Computed values

Formula  Space group  Theory  Result
Li2MgTi3O8  R3m  r²SCAN  formation energy per atom -3.06 eV atom⁻¹
Ni2CrO5  I41/amd  r2SCAN+U  maximum altermagnetic splitting ΔE_max 0.30 eV; mean altermagnetic band splitting 0.067 eV; energy of the lowest non-altermagnetic order relative to the lowest altermagnetic order 23.0 meV per magnetic atom
Mg2AsN3  Cmc21  HSE  formation energy per atom -0.46 eV atom⁻¹
Rb2YBiS4  P2/c  r2SCAN+rVV10  volumetric mass density 4.48 g/cm^3; ΔE vs. competing phases -1 meV atom⁻¹; E_coh per atom 4.17 eV atom⁻¹